DFT results

Formula & Symmetry & Case & Method & Remark & Result \\
\hline
bulk Rh & Fm-3m & etch reaction Rh(s) + 3 HCOOH(g) → Rh(HCOO)3(g) + 1.5 H2(g) & RPBE//r2SCAN+rVV10 & only r2SCAN+rVV10 has a lab check's verdict & total reaction energy per atom removed 2.37 eV \\
amorphous InGaZnO_x (In/Ga/Zn molar ratio 1/4/1) & - & In atom (bonded to 5 O at 2.03 to 2.35 Å), quenched sample no. 2, free of defects & r2SCAN with semicore states & such values missed their lab check, which had only other elements; a learned potential made the glass & ¹¹⁵In NMR quadrupolar coupling parameter C_Q -320 MHz \\
SiC (polytype 3C, space group F-43m, dopant Sb, Si-site dopant occupancy 3.7%, concentration 1.8×10²¹ cm⁻³) & - & regularly spaced neutral dopants, constrained to the pristine r2SCAN cell, no SO coupling & LAK on r2SCAN geometries & not checked against measurements & electron Fermi energy referenced to the conduction band edge 0.695 eV \\
diamond cubic silicon & - & point defect Rh_Si, charge state +1, free-carrier scattering neglected, defect concentration 1 × 10²⁰ cm⁻³ & r2SCAN + T-matrix and Boltzmann transport & this method missed its lab check on dopants that give free carriers & lattice thermal conductivity (T = 300 K, boundary mean free path Λb = 20 nm) 13.4 W/(m·K); lattice thermal conductivity (T = 300 K, boundary mean free path Λb = 100 nm) 25.7 W/(m·K); lattice thermal conductivity (T = 300 K, boundary mean free path Λb = 1000 nm) 39.8 W/(m·K) \\
gaseous Cr(CO)5(CNMe) & - & CNMe: methyl isocyanide & ωB97M-V//PBE0-D3(BJ) & - & ground-state spin multiplicity 1 \\
the transition state in the aqueous cleavage of the Hf-O bond of Hf(OH)3-OTi(OH)3 (a cluster model of doped or mixed HfO2) by acid hydrolysis with H3O⁺ & - & 3 further explicit waters, etchant at 1 mol/L, hydrolysis; at this point: Hf-O breaks & ωB97M-V/SMD//B3LYP-D4 & - & Wiberg bond order (WBO) of the hafnium–oxygen bond to the leaving group 0.06; IAO partial charge of the central Hf 1.84 e; charge of the departing O atom in the intrinsic atomic orbital basis -0.76 e \\
gas-phase reaction Ag(NEtMe) → Ag + NEtMe & - & - & a collision-limit estimate on ωB97M(2)//PBE0-D3(BJ) & not checked against measurements & upper-limit estimate of log10(k∞ / s⁻¹) at T = 200 °C 2.6; upper-limit estimate of log10(k∞ / s⁻¹) at T = 300 °C 5.0; upper-limit estimate of log10(k∞ / s⁻¹) at T = 400 °C 6.6 \\
a 2-atom Sn cluster on TiN(111), with a full layer of NH in the places of the next N & - & lowest form found, unreacted with the surface & GGA-PBEsol & the same calculation in r2SCAN+rVV10 missed its lab check; an idealized termination & energy gain per atom on clustering of isolated adatoms (positive if clustering is favourable) -0.27 eV; reaction energy for cluster(N) → cluster(N−1) + isolated adatom, all adsorbed -0.55 eV \\
amorphous In-Zn oxide (In:Zn = 1:3) & - & O atom (bonded to 1 In and 3 Zn; 2.54 Å from the defect) at interstitial H (charge -1; as a hydroxyl; nearest metals Zn at 2.2 Å, Zn at 2.3 Å, Zn at 2.4 Å, Zn at 2.6 Å and In at 2.8 Å) & r2SCAN meta-GGA & such values missed their lab check; a learned potential made the glass; it may ionize in a larger cell; metals trap two of the electrons, and in HSE06 such forms are almost never as stable as charge +1 & ¹⁷O quadrupolar coupling constant C_Q 2.73 MHz; EFG asymmetry parameter η 0.80 \\
isolated Ir atom on free-standing monolayer 1H-MoS2 containing a tilt grain boundary of misorientation angle 21.8° made of 5- and 7-membered rings with S-S homoelemental bonds & - & at its final position after adsorption & r2SCAN+rVV10 & - & net Bader charge of Ir 0.09 e; Ir magnetic moment (Hirshfeld) 0.24 μB; net spin moment 1 μB; shortest Ir-S distance 2.25 angstrom; shortest Ir-Mo distance 2.68 angstrom \\
amorphous InGaZnO4 with 6.9 OH per nm² & - & surface Ga atom (bonded to 4 O, and to F of the adsorbate; 1.8 Å below the adsorbate-free surface's top heavy atom) beside reacted NF3 (split into FNO (with O from the slab, with no bond to the surface), F (on Ga and Zn) and F (on Ga)), coverage 0.86 per nm² & r2SCAN ΔSCF on r2SCAN+rVV10 geometries & its lab check passed, but had no case like this; one small patch, and a learned potential made the glass; the surface is metastable, as it has a lower form; its calibration, in a metal, may not carry over; other products may be lower & Ga 2p3/2 XPS peak position on a binding-energy scale zeroed at the adsorbate-free surface's vacuum level and calibrated with one measured line 1122.65 eV \\
Mo(CO)6(ads) on O-precovered Mo(110) with an O areal density of 11.4 × 10^14 cm⁻² & - & 1.75 nm² surface supercell & RPBE//rev-vdW-DF2 & the same calculation in rev-vdW-DF2 missed its lab check on clean surfaces; the layer rearranges into a higher form than its reference, and a lower one may exist; the layer has a lower arrangement that the search missed & ΔE_ads (negative for stable adsorption) 1.69 eV; ΔΔE_ads vs. clean surface (positive = weaker binding) 3.74 eV \\